First-principles data

When neutral Va_Sr in CuCoSr2P2 in P-6m2, #187 (24-atom cell, from the pure elements) is calculated with PET-OMat-S (machine-learned potential), the E$_f$ is 3.01 eV.

When neutral antisite zirconium on the bismuth sublattice in BiZrHf in #107 (27-atom cell, chemical potentials of the pure elements) is calculated with PBEsol, the E$_f$ is 1.41 eV.

We ran r2SCAN on a neutral Pd vacancy (next to 3 Ag and 9 Pd) in Pd4Ag in R-3m (35-atom cell, Pd-rich) and found that its E$_f$ is 1.30 eV.

We ran PBEsol on a neutral Zn vacancy (site 2 of 5) in MgCd2Zn5O8 in Pm (32-atom cell, from the pure elements) and found that its E$_f$ is 5.39 eV.

We ran rev-vdW-DF2 on a neutral B interstitial in Au2Cu4Sn3Bi3 in P3m1 (36-atom cell, from the pure elements) (remark: doubtful: it includes the strain energy of another functional's geometry) and found that its E$_f$ is 2.57 eV.

We ran PBEsol on a neutral Ta-on-Zr antisite in ZrTaNb4N6 in P3m1 (48-atom cell, from the pure elements) and found that its E$_f$ is 1.25 eV.

We ran PBEsol on a neutral molybdenum self-interstitial in Pt$_2$MoSi$_3$ in #26 (24-atom cell, chemical potentials of the pure elements) and found that its E$_f$ is 4.34 eV.

When a neutral C vacancy (next to 6 Nb) in Nb2WTiC4 in R3m (32-atom cell, from the pure elements) is calculated with r2SCAN+SOC (remark: doubtful: it includes the strain energy of another functional's geometry), the E$_f$ is 0.45 eV.

When neutral interstitial hydrogen in NiK$_2$Br$_5$ in #107 (32-atom cell, chemical potentials of the pure elements) is calculated with vdW-DF2 (remark: doubtful: it includes the strain energy of another functional's geometry), the E$_f$ is 0.69 eV.

We ran r2SCAN on a neutral O vacancy (next to 2 Ti) in Pb2ZrTiO6 in P4mm (30-atom cell, from the pure elements) and found that its E$_f$ is 5.05 eV.

We ran MACE-MPA-0 (machine-learned potential) on the neutral iridium vacancy (4-fold site) in PtIr$_3$Y$_2$Si$_4$ in #115 (30-atom cell, chemical potentials of the pure elements) and found that its E$_f$ is 2.18 eV.

When the neutral selenium vacancy in Mn$_3$Rb$_2$Se$_4$ in #72 (36-atom cell, chemical potentials of the pure elements) is calculated with r2SCAN (remark: not the ground state), the E$_f$ is 3.74 eV.

When neutral interstitial oxygen in NaHCN$_2$ in #57 (40-atom cell, chemical potentials of the pure elements) is calculated with r2SCAN+rVV10, the E$_f$ is 0.17 eV.

We ran HSE06 on a neutral Ir interstitial in BaIrPdIn2 in P4/nmm (30-atom cell, from the pure elements) (remark: doubtful: it includes the strain energy of another functional's geometry) and found that its E$_f$ is 0.98 eV.

When the neutral manganese vacancy (site 3 of 4) in Mn$_8$NbHf$_3$ in #160 (36-atom cell, chemical potentials of the pure elements) is calculated with BEEF-vdW (remark: doubtful: it includes the strain energy of another functional's geometry), the E$_f$ is 2.47 eV.

When the neutral arsenic vacancy (site 3 of 4) in In$_7$PAs$_4$Sb$_2$ in #160 (42-atom cell, chemical potentials of the pure elements) is calculated with r2SCAN (remark: doubtful), the E$_f$ is 2.51 eV.

We ran PET-OMAD-S (machine-learned potential) on neutral antisite magnesium on the palladium sublattice (6-fold site) in PdZrMg in #157 (27-atom cell, chemical potentials of the pure elements) and found that its E$_f$ is 2.33 eV.

We ran r2SCAN on a neutral Nb vacancy in NbNi5 in F-43m (24-atom cell, Nb-rich) and found that its E$_f$ is 5.06 eV.

We ran HSE06 on the neutral palladium vacancy in NiPd$_2$Sc in #123 (32-atom cell, chemical potentials of the pure elements) (remark: doubtful: it includes the strain energy of another functional's geometry) and found that its E$_f$ is 0.72 eV.

We ran BEEF-vdW on the neutral magnesium vacancy (site 3 of 3) in Au$_6$HfMg$_5$ in #2 (24-atom cell, chemical potentials of the pure elements) and found that its E$_f$ is 1.58 eV.

We ran LDA on the neutral selenium vacancy (4-fold site) in GaInSe$_3$ in #12 (30-atom cell, chemical potentials of the pure elements) (remark: doubtful: it includes the strain energy of another functional's geometry) and found that its E$_f$ is 1.94 eV.

When the neutral tantalum vacancy (site 3 of 3) in Mo$_6$Ta$_5$Zr in #12 (24-atom cell, chemical potentials of the pure elements) is calculated with r2SCAN+SOC (remark: doubtful: it includes the strain energy of another functional's geometry), the E$_f$ is 4.89 eV.

We ran MACE-MPA-0 (machine-learned potential) on the neutral copper vacancy in CuAsO$_4$ in #15 (36-atom cell, chemical potentials of the pure elements) and found that its E$_f$ is 5.25 eV.

We ran PBEsol on neutral interstitial xenon in Al$_3$Ag$_2$ in #166 (aluminum-rich, 35 atoms/cell) and found that its E$_f$ is 7.80 eV.

When a neutral barium self-interstitial in La$_2$BaO$_4$ in #63 (28-atom cell, chemical potentials of the pure elements) is calculated with PET-OMat-S (machine-learned potential), the E$_f$ is 5.41 eV.

When the neutral palladium vacancy in ZnPdNbTi in #99 (32-atom cell, chemical potentials of the pure elements) is calculated with PET-OMAD-S (machine-learned potential), the E$_f$ is 2.10 eV.

We ran optPBE-vdW on a neutral Ti vacancy in Hf2TiTe6 in P-3m1 (36-atom cell, from the pure elements) (remark: doubtful: it includes the strain energy of another functional's geometry) and found that its E$_f$ is 3.37 eV.

When the neutral nitrogen vacancy (next to 1 Al, 2 Ga and 1 Sc) in AlGaSc$_2$N$_4$ in #6 (32-atom cell, chemical potentials of the pure elements) is calculated with PBEsol, the E$_f$ is 3.54 eV.

We ran PBEsol on neutral antisite niobium on the lead sublattice in NbHfPb$_2$O$_6$ in #107 (30-atom cell, chemical potentials of the pure elements) and found that its E$_f$ is 0.64 eV.

When the neutral aluminum vacancy (site 2 of 3) in ordered In$_{0.4}$Al$_{0.6}$P in #8 (30-atom cell, chemical potentials of the pure elements) is calculated with LDA (remark: doubtful: it includes the strain energy of another functional's geometry), the E$_f$ is 5.19 eV.

When the neutral copper vacancy in CdCuCsSe$_2$ in #12 (30-atom cell, chemical potentials of the pure elements) is calculated with r2SCAN, the E$_f$ is 1.06 eV.

When a neutral Ti vacancy in MgLu2TiO6 in P21/c (40-atom cell, from the pure elements) is calculated with r2SCAN, the E$_f$ is 15.95 eV.